{"formula": "Cu6TaVS8", "sg": "P-4m2", "xc": "r2SCAN + SOC", "remark": "The undoped crystal's own electrons and holes change the coefficient by 10 μV/K or more up to 10¹⁸ per cm³ at 900 K, and the second set's often at heavier doping and lower temperature too. Those values hang on the gap, and on giving electrons and holes the same relaxation time. r2SCAN usually makes a gap too narrow. HSE06 gives these bands a gap of 2.14 eV", "undoped conductivity over relaxation time (a, 600 K) [×10¹⁸ per Ω m s]": 3.2e-05, "undoped conductivity over relaxation time (a, 900 K) [×10¹⁸ per Ω m s]": 0.0039, "undoped conductivity over relaxation time (c, 600 K) [×10¹⁸ per Ω m s]": 3.6e-05, "undoped conductivity over relaxation time (c, 900 K) [×10¹⁸ per Ω m s]": 0.0046}